CaCu5-type LaCo5 (space group P6/mmm), at 6 GPa by DFT (PBEsol) -> total magnetic moment per atom 1.1 Bohr magnetons per atom [experiment: LaCo5 (P6/mmm) at ambient pressure: saturation moment per atom = 1.22 μB]
CoNbB2 (space group Pnma, no. 62) by DFT (PBE) -> total magnetic moment per atom 0.0 Bohr magnetons per atom
Cu4GaVO8 (space group I-4m2) by DFT (PBEsol) -> total magnetic moment per atom 0.2 Bohr magnetons per atom
OsNbLi2O6 (space group R-3, no. 148) by DFT (PBEsol) -> total magnetic moment per atom 0.2 Bohr magnetons per atom
AlMnLa2O6 (space group P4/mmm, no. 123), pressure: 5 GPa by DFT (PBEsol) (remark: doubtful) -> total magnetic moment per atom 0.3 Bohr magnetons per atom
MoMnTaP3 (space group R3, no. 146) by r2SCAN meta-GGA -> total magnetic moment per atom 0.5 Bohr magnetons per atom
NbFeBa2O6 (space group P4/mmm, no. 123), ε_biax = +1.5% in the (001) plane by DFT (PBE) -> total magnetic moment per atom 0.4 Bohr magnetons per atom
Al8Ga8Pt7V6 (space group Fm-3m, no. 225) by DFT (PBE) -> total magnetic moment per atom 0.3 Bohr magnetons per atom
VNbO4 (space group Cmmm), +3% biaxial strain in the (010) plane by PBE+rVV10L -> total magnetic moment per atom 0.3 Bohr magnetons per atom
V3GeSe8, two-dimensional (2D) nanosheet, strained +1.2% along both in-plane axes by DFT-LDA -> total magnetic moment per atom 0.0 Bohr magnetons per atom
ordered MnP0.5As0.5 (space group Pmn21, no. 31) by DFT (PBEsol) -> total magnetic moment per atom 0.7 Bohr magnetons per atom
Sn2InCuO6 (space group Pmm2, no. 25), uniaxial strain ε = +1.2% along [001] by HSE03 -> total magnetic moment per atom 0.0 Bohr magnetons per atom
V3C2F (space group P-4m2, no. 115) by PBE+U -> total magnetic moment per atom 1.0 Bohr magnetons per atom
MoMnP2 (space group P-3m1), on the lattice of CrMnP2 by DFT-LDA -> total magnetic moment per atom 0.3 Bohr magnetons per atom
Ni8CoFe2Mn (space group C2/m, no. 12) by RPBE -> total magnetic moment per atom 1.3 Bohr magnetons per atom
Mn2Y2S7 (space group Fd-3m, no. 227), in the ferromagnetic phase by DFT (PBEsol) -> total magnetic moment per atom 0.5 Bohr magnetons per atom